First-principles data

α-cristobalite SiO2(101) slab bearing 4.9 single silanols (≡Si-OH) per square nanometer of surface, band of the antisymmetric Si-O stretch of O bonded to two Si (one mode per cell) at the reacting site before the step O-SiMe3* + Sn(NMe2)4 → O-Sn(NMe2)3* + SiMe3(NMe2) (earlier: SiMe3(NMe2) binds at O-H and loses NMe2 as HNMe2), in-plane cell area of 1.6 nm²; GGA-PBEsol (remark: not checked against measurements); IR intensity per cell from the dynamic dipole normal to the surface 350 km/mol
1 ML Ge/Si(001)-2×1, otherwise H-covered, band of the symmetric Ge-Si stretch of Si bonded to two Ge (one mode per cell) at the reacting site after the step SiH2* → Si* + H2(g) (bridging the two atoms of one dimer (Ge and Ge)), in-plane cell area of 2.4 nm²; rev-vdW-DF2 (remark: not checked against measurements; the product may have lower forms); IR intensity per cell from the dynamic dipole normal to the surface 1.0 km/mol
a-InGaZnO4 terminated by OH at an areal density of 6.9 nm⁻², band of the wag of SiH2 bonded to N and O (mixed with the scissor of SiH2 bonded to N and O; one mode per cell) at the reacting site before the step O-H* + O-SiH2(NEt2)* → (O)2SiH2* + HNEt2 (earlier: SiH2(NEt2)2 binds at O-H and loses NEt2 as HNEt2), in-plane cell area of 1.2 nm²; GGA-PBEsol (remark: not checked against measurements; one small patch, and a learned potential made the glass); IR intensity per cell from the dynamic dipole normal to the surface 0.0 km/mol